BeZn3S2Se2 [R3m] was studied in r2SCAN, where its cell parameter a equals 3.821 Å, its lattice parameter c equals 37.49 Å, its density equals 4.489 g/cm³ and its average nearest-neighbor distance equals 2.286 Å.
Within r2SCAN, CoPd₃Si₈ [Pm3̄m, #221] is found to have a wavenumber of the lowest-lying optical phonon at the Brillouin zone centre (negative if imaginary) of 105.6 cm⁻¹.
Within PBEsol, ilmenite-type magnesium metatitanate ((112̄0) biaxial strain, ε = +3%) is found to have a wavenumber of the lowest-lying optical phonon at the Brillouin zone centre (negative if imaginary) of 202.3 cm⁻¹, an average high-frequency dielectric constant of 4.729 and a directionally averaged long-wavelength refractive index of 2.175. When unstrained MgTiO3 (geikielite (hexagonal), R-3) is measured, the refractive index is 2.19 (mean index).
Na₆AsPS₈ [Pm, #6] was studied in rVV10, where its calculated Eg equals 2.12 eV.